DFT results

Task: estimate the OFR2 result for MgZnTe2 [P-31m] (remark: doubtful: the cell and its end members may not have kept one structure).
Answer: MgTe–ZnTe mixing energy (P63/mmc endmembers as reference) 23.18 meV per atom